isolated slab with 6 metal-atom layers built from bulk P21/c Hf0.5Zr0.5O2 in the (100) orientation, Hf and Zr in alternate planes, bare by r2SCAN+rVV10 (remark: not checked against measurements) => mean interplanar spacing of cation planes 1 and 2 over both film surfaces, indexed from each surface inwards 2.203 Å, mean interplanar spacing of cation planes 2 and 3 over both film surfaces, indexed from each surface inwards 2.797 Å, mean interplanar spacing of cation planes 3 and 4 over both film surfaces, indexed from each surface inwards 2.245 Å
a free-standing (011) film of 8 cation layers cut from monoclinic (P21/c) ZrO2, with 3 HF taken up on each face per 38 Å² cell by r2SCAN+rVV10 (remark: not checked against measurements) => mean interplanar spacing of cation planes 1 and 2 over both film surfaces, indexed from each surface inwards 1.619 Å, mean interplanar spacing of cation planes 2 and 3 over both film surfaces, indexed from each surface inwards 2.107 Å, mean interplanar spacing of cation planes 3 and 4 over both film surfaces, indexed from each surface inwards 1.599 Å, mean interplanar spacing of cation planes 4 and 5 over both film surfaces, indexed from each surface inwards 2.124 Å